Calculated properties

rev-vdW-DF2 predicts that the tetragonal BaAl₂Sn₂(100) surface (P4/nmm, #129) (7.6-Å-thick slab) (remark: doubtful) has a density of states within about 0.2 eV of the Fermi level of 0.360 states/eV per atom.

SG4 gives the trigonal ZrTiAs₂(112̄0) surface (P3̄m1, #164) (5.5-Å-thick slab) a density of states within about 0.2 eV of the Fermi level of 0.584 states/eV per atom.

BEEF-vdW predicts that the monoclinic Zr₆C₃O₂(110) surface (C2/m, #12) (4.7-Å-thick slab) has a density of states within about 0.2 eV of the Fermi level of 0.722 states/eV per atom.

DFT (r2SCAN) gives the CrB-type ScGa(100) surface (15.8-Å-thick slab) a density of states within about 0.2 eV of the Fermi level of 0.849 states/eV per atom.

DFT (r2SCAN) predicts that the tetragonal SrNi₄In₂(100) surface (I4/mcm, #140) (7.8-Å-thick slab) has a density of states within about 0.2 eV of the Fermi level of 0.875 states/eV per atom.

DFT-PBEsol gives a (112̄0)-oriented film of BaSrCu₂Si₂ (~8 Å thick, outermost Ba replaced by La) a density of states within about 0.2 eV of the Fermi level of 0.778 states/eV per atom.

DFT-PBEsol gives a (110) film of Pd2AgSb (about 9 Å thick (on the ordered crystal's own axes), with Cu for the outermost Ag) (remark: doubtful) a density of states within about 0.2 eV of the Fermi level of 0.534 states/eV per atom.

HISS predicts that the tetragonal Ni₂AgCuIn₈(110) surface (P422, #89) (4.6-Å-thick slab) (remark: doubtful) has a density of states within about 0.2 eV of the Fermi level of 0.440 states/eV per atom.

hybrid DFT (HSE06) predicts that the (11-20) surface of Zr4SnPN2 (P-6m2) (5.0 Å film) has a density of states within about 0.2 eV of the Fermi level of 0.416 states/eV per atom.

DFT (r2SCAN) predicts that Ti4CuSi4 (C2/m) has a density of states within about 0.2 eV of the Fermi level of 0.460 states/eV per atom.

DFT (r2SCAN) gives the (110) surface of Co4Ni3 (Immm) (6.0 Å film) a density of states within about 0.2 eV of the Fermi level of 0.829 states/eV per atom, a spin polarisation near the Fermi level of -69.32 % and a largest spin moment on one atom of 2.032 μB.

SOGGA predicts that orthorhombic LaPd₂Au (Pmma, #51) has a density of states within about 0.2 eV of the Fermi level of 0.312 states/eV per atom.

EV93 predicts that the monoclinic PtNi₂(010) surface (C2/m, #12) (7.3-Å-thick slab) has a density of states within about 0.2 eV of the Fermi level of 1.546 states/eV per atom, a spin polarisation near the Fermi level of -73.07 % and a largest spin moment on one atom of 0.836 μB.

rev-vdW-DF2 gives the trigonal Hf₄CN₃(101̄0) surface (P3̄m1, #164) (13.6-Å-thick slab) a density of states within about 0.2 eV of the Fermi level of 0.300 states/eV per atom.

DFT-PBEsol predicts that orthorhombic Ce₂Si₇ (Cmmm, #65) has a density of states within about 0.2 eV of the Fermi level of 0.841 states/eV per atom.

r2SCAN+SOC gives the orthorhombic Hf₂ZrIn₃(010) surface (Cmmm, #65) (19.7-Å-thick slab) (remark: doubtful) a density of states within about 0.2 eV of the Fermi level of 0.620 states/eV per atom.

hybrid DFT (HSE06) gives the (110) surface of Zr4Zn3Al (P4/mmm) (10.8 Å film) a density of states within about 0.2 eV of the Fermi level of 0.732 states/eV per atom.

HSEsol predicts that MnRhTe (F-43m) has a density of states within about 0.2 eV of the Fermi level of 0.329 states/eV per atom, a spin polarisation near the Fermi level of 51.15 % and a largest spin moment on one atom of 4.303 μB.

r2SCAN+D3(BJ)-ATM predicts that the orthorhombic Sr₃Ga₄(100) surface (Immm, #71) (10.7-Å-thick slab) has a density of states within about 0.2 eV of the Fermi level of 0.703 states/eV per atom.

hybrid DFT (HSE06) gives the monoclinic Co₂AgCu₂Al₅(010) surface (Cm, #8) (4.0-Å-thick slab) a density of states within about 0.2 eV of the Fermi level of 0.410 states/eV per atom.

DFT (r2SCAN) gives orthorhombic MnFeAl₂ (Cmcm, #63) a density of states within about 0.2 eV of the Fermi level of 0.572 states/eV per atom, a spin polarisation near the Fermi level of -73.38 % and a largest spin moment on one atom of 2.973 μB.

hybrid DFT (HSE06) gives the tetragonal TaV₄Mo₅(110) surface (P4/mmm, #123) (8.7-Å-thick slab) (remark: doubtful) a density of states within about 0.2 eV of the Fermi level of 0.588 states/eV per atom.

DFT (r2SCAN) predicts that the orthorhombic ScAu₃(100) surface (Pmmn, #59) (9.6-Å-thick slab) has a density of states within about 0.2 eV of the Fermi level of 0.425 states/eV per atom.

r2SCAN+D3(BJ)-ATM predicts that the tetragonal LaScTiIr₂(100) surface (I4̄m2, #119) (4.3-Å-thick slab) has a density of states within about 0.2 eV of the Fermi level of 0.871 states/eV per atom.